* In3NAsSb(010) surface in Cm, film thickness 4.1 Å: HSE (remark: doubtful: it includes the strain energy of another functional's geometry) specific surface energy 0.3 J m⁻²
* SrCaAu2Sn2(11-20) surface in P-3m1, film thickness 4.8 Å: r²SCAN (remark: doubtful: it includes the strain energy of another functional's geometry) specific surface energy 0.8 J m⁻²
* Y5PdIn4(101) surface in P4/mmm, film thickness 6.9 Å: r²SCAN specific surface energy 1.2 J m⁻²
* RuCo4Ni in Amm2, (010) surface, 3.8 Å film: MACE-MPA-0 (machine-learned potential) specific surface energy 2.5 J m⁻²